Simulation summary

Compound  Space group  Functional  Remark  Result  experimental value
NaBaFe3O6  Ia-3  r²SCAN+U  -  largest atom-resolved magnetic moment 3.73 μ_B; magnetization 0.00 T; min(E_non-FM) − E_FM -211 meV per magnetic atom  -
Ca4NiO5  P-3m1  r²SCAN+U  -  largest atom-resolved magnetic moment 1.70 μ_B; magnetization 0.00 T; min(E_non-FM) − E_FM -66 meV per magnetic atom  -
Fe8Ti3O18  C2/m  HSE  -  largest atom-resolved magnetic moment 3.97 μ_B; magnetization 0.00 T; min(E_non-FM) − E_FM -208 meV per magnetic atom  -
tetragonal V5Mn4C2  I4/mmm  GGA-PBEsol  the magnetic order is undecided  largest atom-resolved magnetic moment 0.40 μ_B; magnetization 0.07 T; Fermi-level spin polarization magnitude 40 %  -
monoclinic SrGdMnGaO6  P2_1  r²SCAN+U  the magnetic order is undecided  largest atom-resolved magnetic moment 6.89 μ_B; magnetization 0.00 T; min(E_non-FM) − E_FM 0.0 meV per magnetic atom  -
cubic MgFe2O4  Fd-3m  r²SCAN  -  largest atom-resolved magnetic moment 3.92 μ_B; magnetization 0.00 T; min(E_non-FM) − E_FM -26 meV per magnetic atom  ordered moment 3.89 μB (spinel, for Fe, Fe3+ on tetrahedral A site, 14 mol% Mg on A sites, neutron diffraction), saturation magnetisation 0.138 T (spinel, 298 K, depends on heat treatment)
GdIn3O6  I212121  r²SCAN  -  largest atom-resolved magnetic moment 6.83 μ_B; magnetization 0.00 T; min(E_non-FM) − E_FM -2 meV per magnetic atom  -
monoclinic Co2FeRuS5  P2_1  r²SCAN+rVV10  -  largest atom-resolved magnetic moment 3.30 μ_B; magnetization 0.00 T; Fermi-level spin polarization magnitude 0.00 %  -
CoPd7Ga4  Pm  r²SCAN  -  largest atom-resolved magnetic moment 1.82 μ_B; magnetization 0.00 T; Fermi-level spin polarization magnitude 0.00 %; min(E_non-FM) − E_FM -6 meV per magnetic atom  -
trigonal BaMn3S4  P3_121  HSE  the magnetic order is undecided  largest atom-resolved magnetic moment 4.31 μ_B; magnetization 0.10 T; min(E_non-FM) − E_FM -93 meV per magnetic atom  -
trigonal Li6Ni2CuN3  P-3m1  r²SCAN  -  largest atom-resolved magnetic moment 0.62 μ_B; magnetization 0.00 T; Fermi-level spin polarization magnitude 0.00 %; min(E_non-FM) − E_FM -24 meV per magnetic atom  -
cubic Co4H  Pm-3m  r²SCAN  -  largest atom-resolved magnetic moment 2.15 μ_B; magnetization 1.79 T; Fermi-level spin polarization magnitude 74 %; min(E_non-FM) − E_FM 117 meV per magnetic atom  -
LaVP2  Pnma  r²SCAN+rVV10  -  largest atom-resolved magnetic moment 1.31 μ_B; magnetization 0.00 T; Fermi-level spin polarization magnitude 0.00 %; min(E_non-FM) − E_FM -40 meV per magnetic atom  -
hexagonal Mn3C6N8S3  P-6  r²SCAN+rVV10  the magnetic order is undecided  largest atom-resolved magnetic moment 4.18 μ_B; magnetization 0.20 T; min(E_non-FM) − E_FM -119 meV per magnetic atom  -
monoclinic Sr4CaSi2  C2/m  r²SCAN  the magnetic order is undecided  largest atom-resolved magnetic moment 0.08 μ_B; magnetization 0.01 T; Fermi-level spin polarization magnitude 5 %  -
orthorhombic Y5Si2  Pnma  r²SCAN  the magnetic order is undecided  largest atom-resolved magnetic moment 0.21 μ_B; magnetization 0.10 T; Fermi-level spin polarization magnitude 9 %  -